Simulation summary

Calculations on RuNaRbF₆ [P312] with GGA-PBEsol yield a bulk modulus of 22 GPa.
With PET-OMat-S (machine-learned potential), we obtain for CuMn₂Cr [Fm3̄m] (remark: doubtful: the cell is unstable against strain in DFT) a bulk modulus of 79 GPa.
With r²SCAN, we obtain for MoPt2-type Pt₂V a bulk modulus of 269 GPa.
Calculations on hafnium(IV) telluride [P6₃mc] with rev-vdW-DF2 yield a bulk modulus of 26 GPa.
Calculations on FeY [P6₃/mmc] with PET-OMat-S (machine-learned potential) yield a bulk modulus of 81 GPa.
Calculations on CaBeZn2S4 [I-42m] with PET-OMat-S (machine-learned potential) yield a bulk modulus of 60 GPa.
With PET-OMat-S (machine-learned potential), we obtain for Sn₁₀SSeTe₈ [C2/m] a bulk modulus of 37 GPa.
With PET-MAD-S 1.6+D3(BJ) (machine-learned potential), we obtain for C3BrN [P21/m] a bulk modulus of 12 GPa.
Calculations on CsHgAlCl6 [P312] with HSE06 yield a bulk modulus of 17 GPa.
Calculations on Cu₄AgTa [F4̄3m] with GGA-PBEsol yield a bulk modulus of 186 GPa.
With MACE-MPA-0 (machine-learned potential), we obtain for Rh₂MnSO₈ [P2/m] a bulk modulus of 148 GPa.
Calculations on Ti₂Zr₂C₃ [C2/m] with PET-OMAD-S (machine-learned potential) yield a bulk modulus of 166 GPa.